Simulation summary

trigonal Sn4Ge7Si (#156)
functional: r2SCAN0
remark: doubtful
theoretical widest gap near the Fermi level: 0.281 eV
theoretical gap between filled and empty levels: 0.281 eV

trigonal selenium (#154)
functional: HSEsol
theoretical widest gap near the Fermi level: 1.018 eV
theoretical gap between filled and empty levels: 1.018 eV
measured: band gap 1.84 eV (gray, helical chains)